Computed values

Crystal & Symmetry & Case & Functional & Electronic density of states near the Fermi level (within about 0.2 eV) [states/eV per atom] \\
\hline
TiRuAgAl & F-43m, #216 & (110) slab, 4.4 Å film & DFT (PBE) & 0.888 \\
W5Mo2 & Fmmm, #69 & (100) slab, 7.9 Å film & DFT (PBEsol) & 1.003 \\